Compound	Case	Method	Remark	Result
amorphous InGaZnO₄	In atom (neighbours O at 2.12, 2.16, 2.17, 2.25, 2.38 and 2.39 Å; nearest metal Zn at 3.20 Å; 4.92 Å from the defect) at an O vacancy (charge +1; the missing O was bonded to 1 Ga and 3 Zn; nearest metals Zn at 1.8 Å, Zn at 1.9 Å, Zn at 2.6 Å, Ga at 3.0 Å and In at 3.4 Å)	DFT-r2SCAN	a learned potential made the glass; this form is never the stable one in HSE06	s contribution to the local spin moment in the PAW sphere 0.002 electrons; p spin population ρp inside the atom's PAW sphere 0.000 electrons; on-site d spin population (PAW sphere) 0.000 electrons
amorphous In-Ga-Zn oxide (In:Ga:Zn = 5:1:6)	O atom (neighbours Zn at 2.12 Å (which has 5 O), In at 2.13 Å (4 O), In at 2.15 Å (4 O); 2.11 Å from the defect) at an O vacancy (charge +1; the missing O was bonded to 2 In and 2 Zn; nearest metals Zn at 2.0 Å, In at 2.0 Å, In at 2.1 Å, Zn at 2.2 Å and Zn at 3.1 Å)	DFT-r2SCAN	a learned potential made the glass; it may ionize in a larger cell; this form is never the stable one in HSE06	s contribution to the local spin moment in the PAW sphere 0.006 electrons; p spin population ρp inside the atom's PAW sphere 0.066 electrons